Task: estimate the r2SCAN+rVV10 result for a neutral K vacancy (6-fold site) in K2SnSe3 (P-1) (36-atom cell).
Answer: net spin moment of the cell 1 μB and largest spin moment on one atom 0.296 μB

Task: estimate the HSE06 result for a (100) slab of Hf-Nb-Ga compound HfNb$_{2}$Ga$_{2}$ (P4/mbm, no. 127) (10.5-Å-thick slab).
Answer: density of states within about 0.2 eV of the Fermi level 0.716 states/eV per atom

Q: What does MACE-MPA-0 (machine-learned potential) give for O substituting for Cl in Cs2SnCl4Br2 (I4/mmm) (1 in 16) (remark: doubtful)?
A: The substitution energy is 1.43 eV.

Q: What does WC give for K$_{2}$IBr$_{3}$ (C2/m, no. 12)?
A: The volume is 41.3 Å³/atom.